Simulation summary

hexagonal W2N3 (space group P6_3/mmc), boron at the nitrogen position (3-fold site), 1 in every 24 substituted / optB88-vdW (remark: doubtful: it includes the strain energy of another functional's geometry) / substitution energy -3.47 eV
orthorhombic Sr4PSe2 (space group Cmcm), sulfur at the phosphorus position, 1 in every 6 substituted / PET-OMAD-S (machine-learned potential) / substitution energy -1.12 eV
tetragonal MgLa2CBi (space group P4/mmm), tin at the magnesium position, 1 in every 6 substituted / LDA (remark: doubtful: it includes the strain energy of another functional's geometry) / substitution energy 0.64 eV
Pt2Al (space group Pnma), Zn substituting for Al, 1 in 8 / HSE / substitution energy 1.48 eV